DFT results

rev-vdW-DF2 gives Ta(CH3)(NH2)Cl2(ads) on nitrogen-terminated ε-TaN(10-11) (remark: some starts fell apart, so it may be short-lived) a tantalum–carbon bond length in the adsorbate of 2.23 angstrom, a carbon–hydrogen bond length in the adsorbate of 1.15 angstrom, a longest intra-adsorbate Ta-Cl bond length of 2.56 angstrom and a tantalum–nitrogen bond length in the adsorbate of 2.71 angstrom.